Simulation summary

Hf<sub>3</sub>Nb<sub>2</sub>C<sub>5</sub> [R-3m], at 2.5 gigapascals; optB88-vdW; near-Fermi-level density of states (DOS, window half-width ≈ 0.2 eV) 0.295 states/eV per atom